Formula  Symmetry  Case  Theory  Remark  Refractive index  Birefringence  experimental value
CsCl-type BrTl  Pm3̄m, #221  -  HSEsol  of the electrons alone, at long wavelengths  2.39  0.000  refractive index = 2.5 (infrared optical material)
8H hexagonal perovskite Ba₄LiO₁₂Ta₃  -  using the r2SCAN-rVV10 relaxed structure  DFT-r2SCAN  of the electrons alone, at long wavelengths  2.09  0.0617  -